Relaxed structures from a DFT study of TaNI3 adsorbed on N-terminated ε-TaN(10-11)

They can include metastable forms and reference structures, such as a clean host or a free molecule. Learned potentials proposed many of the starting structures, and made any amorphous part.

A slab (I3N49Ta49), relaxed in rev-vdW-DF2 with the first 56 atoms held:
101
Lattice="10.7408 0 0 0 10.4199 0 0 0 27.5" pbc="T T F"
N 3.712 1.023 6
N 9.083 3.628 6
N 3.712 6.233 6
N 9.083 8.838 6
Ta 5.541 0 6.553
Ta 0.17 2.605 6.553
Ta 5.541 5.21 6.553
Ta 0.17 7.815 6.553
Ta 2.224 0 6.961
N 7.594 0.559 6.961
Ta 7.594 2.605 6.961
N 2.224 3.164 6.961
Ta 2.224 5.21 6.961
N 7.594 5.769 6.961
Ta 7.594 7.815 6.961
N 2.224 8.374 6.961
Ta 9.648 0 7.369
Ta 4.277 2.605 7.369
Ta 9.648 5.21 7.369
Ta 4.277 7.815 7.369
N 0.735 1.023 7.922
N 6.106 3.628 7.922
N 0.735 6.233 7.922
N 6.106 8.838 7.922
N 5.292 1.023 8.447
N 10.662 3.628 8.447
N 5.292 6.233 8.447
N 10.662 8.838 8.447
Ta 7.12 0 9
Ta 1.75 2.605 9
Ta 7.12 5.21 9
Ta 1.75 7.815 9
Ta 3.803 0 9.408
N 9.174 0.559 9.408
Ta 9.174 2.605 9.408
N 3.803 3.164 9.408
Ta 3.803 5.21 9.408
N 9.174 5.769 9.408
Ta 9.174 7.815 9.408
N 3.803 8.374 9.408
Ta 0.486 0 9.816
Ta 5.857 2.605 9.816
Ta 0.486 5.21 9.816
Ta 5.857 7.815 9.816
N 2.315 1.023 10.369
N 7.685 3.628 10.369
N 2.315 6.233 10.369
N 7.685 8.838 10.369
N 6.872 1.023 10.894
N 1.501 3.628 10.894
N 6.872 6.233 10.894
N 1.501 8.838 10.894
Ta 8.7 0 11.447
Ta 3.33 2.605 11.447
Ta 8.7 5.21 11.447
Ta 3.33 7.815 11.447
Ta 0.023 2.585 11.85
N 0.009 5.762 11.845
N 5.383 8.378 11.848
N 0.021 0.546 11.862
N 5.38 3.159 11.854
Ta 5.394 5.201 11.868
Ta 0.01 7.811 11.855
Ta 5.384 10.418 11.85
Ta 2.073 0.002 12.276
Ta 7.438 2.603 12.262
Ta 2.074 5.204 12.258
Ta 7.434 7.82 12.274
N 3.895 1.018 12.801
N 9.275 3.618 12.782
N 3.906 6.238 12.817
N 9.265 8.85 12.799
N 8.424 1.012 13.315
N 3.035 3.597 13.342
N 8.424 6.198 13.362
N 3.027 8.8 13.366
Ta 10.354 0.001 13.935
Ta 4.965 2.597 13.925
Ta 10.343 5.209 13.908
Ta 4.944 7.831 13.9
N 1.59 5.787 14.247
Ta 6.887 0.028 14.252
N 1.63 0.591 14.328
Ta 1.5 2.602 14.274
N 7.009 3.16 14.32
Ta 6.912 5.158 14.304
Ta 1.464 7.779 14.254
N 6.961 8.449 14.259
Ta 9.101 2.631 14.59
Ta 3.693 0.011 14.673
Ta 3.659 5.197 14.655
Ta 9.084 7.822 14.652
N 5.396 0.988 15.131
N 10.738 3.595 15.156
N 5.387 6.171 15.22
N 10.734 8.774 15.159
N 4.301 8.8 15.804
Ta 4.725 7.269 16.77
I 7.904 6.558 16.942
I 2.808 5.374 17.407
I 5.168 8.086 19.327
